DFT results

| compound | system | theory | remark | result |
|---|---|---|---|---|
| the first transition state in the aqueous cleavage of the Si-N bond of Si(NHSiH3)(NH2)2-NHSiH3 (a cluster model of silicon nitride) by HF with H3O⁺ | 3 further explicit waters, etchant at 1 mol/L, its parts already together, associative path; at this point: Si-F forms | B3LYP-D4/C-PCM | - | Si–N distance to the leaving group 1.704 Å; imaginary frequency magnitude 101 cm^-1; r(Si–F, forming) 2.489 Å; entering group–reaction centre–leaving group angle 176 degrees |
| amorphous sp²-BN | reaction B-N + HF → B-F + H-N of one molecule with one B-N bond, at the saddle point for one 1.48 Å bond chosen for a low-lying saddle, B under attack bound to 3 N, departing N bound to 3 B at 102° and 143° from the bond | r²SCAN+rVV10 | the glass is a bond-switching model; the highest of 2 saddles; the H passes by way of another atom | ν_imag (rest of the glass frozen) 95 cm^-1; B–N distance (attacked atom to leaving atom) 1.53 Å; distance between the attacked B and the F of the molecule 2.02 Å; interatomic distance between the reacting molecule's F and the migrating H 1.03 Å; distance between the leaving N and the transferred H 2.41 Å |
| gas-phase ion-pair formation e⁻ + Nb(NtBu)(NEt2) → Nb(NtBu)⁻ + NEt2⁺ (rearranged) + e⁻ | - | ωB97M-V//ωB97X-D3(BJ) | not checked against measurements; a ground state's spin is unsure | thermochemical onset at 0 K 7.48 eV |
| single cobalt adatom on Mo(110) whose surface layer is a quarter Sn | - | PBEsol | not checked against measurements; the added element's arrangement is assumed | lowest hopping diffusion barrier 1.099 eV |